[r2SCAN] AlInMg6 (space group No. 123), Sn_Mg (next to 4 In and 8 Mg), substituted fraction x = 1/24: lattice constant a = 4.436 Å, lattice constant c = 8.776 Å, mean distance from the doped site to its 12 nearest neighbours = 3.181 Å, change in volume per atom = 0.577 %
[r2SCAN] Zr3SiN (space group Cmcm): lattice constant a = 3.467 Å, lattice constant b = 11.13 Å, lattice constant c = 8.605 Å
[r2SCAN] FeIrNbNi (space group No. 47), Pd_Ni, substituted fraction x = 1/8: lattice constant a = 3.777 Å, lattice constant b = 3.786 Å, lattice constant c = 3.789 Å, mean distance from the doped site to its 12 nearest neighbours = 2.715 Å, change in volume per atom = 1.122 %
[HSE06] MgAl2O4 (space group I41/amd), Sb substituting for Al, 1 in 8: lattice constant a = 5.848 Å, lattice constant c = 8.212 Å, mean distance from the doped site to its 6 nearest neighbours = 2.216 Å, change in volume per atom = 6.449 %
[r2SCAN] orthorhombic Pt3Si: lattice constant a = 5.659 Å, lattice constant b = 7.570 Å, lattice constant c = 5.543 Å
[r²SCAN+rVV10] CoITe (space group No. 59): lattice constant a = 3.771 Å, lattice constant b = 5.051 Å, lattice constant c = 8.286 Å
[r2SCAN] Nb4Ni9Ti2 (space group No. 8): lattice constant a = 8.439 Å, lattice constant b = 11.04 Å, lattice constant c = 5.963 Å, density = 8.400 g/cm³, mean distance to the nearest neighbour = 2.508 Å, β of the conventional cell = 134.9 °
[r2SCAN] Ag3AlCu3 (space group No. 160), Pd_Ag (site 3 of 3), substituted fraction x = 1/12: lattice constant a = 2.788 Å, lattice constant c = 45.30 Å, mean distance from the doped site to its 12 nearest neighbours = 2.722 Å, change in volume per atom = -0.575 %
[r2SCAN] Br2ClTl3 (space group No. 12), S_Cl, substituted fraction x = 1/5: lattice constant a = 8.019 Å, lattice constant b = 13.91 Å, lattice constant c = 4.611 Å, mean distance from the doped site to its 6 nearest neighbours = 3.031 Å, change in volume per atom = -2.417 %
[r2SCAN] BSiGeAs (space group P-4): lattice constant a = 5.166 Å, lattice constant c = 10.21 Å, density = 4.547 g/cm³, mean distance to the nearest neighbour = 2.144 Å, mean distance from As to its 4 nearest neighbours = 2.427 Å
[r2SCAN] Sn3TeSe8, P substituting for Se (next to 3 Sn) in a sheet, 1 in 24: lattice constant a = 7.705 Å, height between the outermost atoms = 3.292 Å, mean distance from the doped site to its 3 nearest neighbours = 2.581 Å, change in area per atom = -0.681 %
[PBEsol] Bi2HgSn2 (space group No. 2): lattice constant a = 4.621 Å, lattice constant b = 5.317 Å, lattice constant c = 6.586 Å, density = 10.06 g/cm³, mean distance to the nearest neighbour = 3.067 Å, shortest distance between two atoms = 3.066 Å
[r2SCAN] AlN2Sc (space group No. 12), Sn_Al (site 3 of 3), substituted fraction x = 1/8: lattice constant a = 13.36 Å, lattice constant b = 3.061 Å, lattice constant c = 10.18 Å, mean distance from the doped site to its 6 nearest neighbours = 2.180 Å, change in volume per atom = 2.418 %
[r2SCAN] Cr4Ru (space group No. 87): lattice constant a = 6.426 Å, lattice constant c = 2.849 Å, density = 8.724 g/cm³, mean distance to the nearest neighbour = 2.459 Å, mean distance from Ru to its 14 nearest neighbours = 2.664 Å
[r2SCAN] cubic Cu3N, As_Cu, x_As = 4.17%: lattice constant a = 3.813 Å, mean distance from the doped site to its 2 nearest neighbours = 2.112 Å, change in volume per atom = 1.995 %
[HSE06] BaSrGeSe4 (space group P21/m), Te substituting for Se (site 2 of 3), 1 in 16: lattice constant a = 7.175 Å, lattice constant b = 7.117 Å, lattice constant c = 8.878 Å, mean distance from the doped site to its nearest neighbour = 2.567 Å, change in volume per atom = 1.316 %